First-principles data

- monoclinic HfO2 (space group P21/c, No. 14), indium atom occupying a hafnium lattice site paired with a carbon atom occupying an oxygen lattice site: HSE06 hybrid DFT binding energy for n-type limit, E_F = E_c (energy released on pairing) -0.19 eV, binding energy for neutral pair from neutral constituents (energy released on pairing) 3.23 eV
- tetragonal ZrO2, interstitial boron (B_i) diffusion, charge state +3: RPA+ on r²SCAN's orbitals (remark: With this defect the whole of the smaller supercell can distort from the tetragonal structure, and fall in r2SCAN by 0.2 eV; this method missed its lab check) barrier height for (0 0 1) in-plane migration 1.22 eV
- OsAl (space group Pm-3m, No. 221), (100) face, Os termination above Al: r2SCAN meta-GGA work function Φ 5.31 eV
- MgSn2O5 (space group Cmcm, No. 63), oxygen self-interstitial, Δμ at the growth limit of lowest defect ΔH_f: r²SCAN with HSE06 band edges formation energy with the Fermi level at midgap 2.59 eV
- NiPt2O6 (space group P-31m, No. 162), (10-11) face, O termination above O and Pt: r2SCAN meta-GGA surface energy σ 1.19 J m⁻²
- HgZnS2 (space group Pmn21, No. 31), sulfur-on-mercury antisite: HSE06 hybrid DFT transition level ε(2+/+) measured from the VBM 0.42 eV, transition level ε(2+/+) measured down from the CBM 1.07 eV, transition level ε(+/0) measured from the VBM 0.56 eV, transition level ε(+/0) measured down from the CBM 0.94 eV, transition level ε(0/2-) measured from the VBM 1.33 eV, transition level ε(0/2-) measured down from the CBM 0.16 eV
- zincblende CdSe, vacancy on the selenium sublattice: r²SCAN+rVV10 with HSE06 band edges transition level ε(2+/0) measured from the VBM 1.02 eV, transition level ε(2+/0) measured down from the CBM 0.50 eV
- Ba2MgAs2 (space group Cmc21), interstitial Ba: HSE06 hybrid DFT (remark: further charges may be stable) transition level ε(2+/+) measured from the VBM 1.31 eV, transition level ε(2+/+) measured down from the CBM 0.15 eV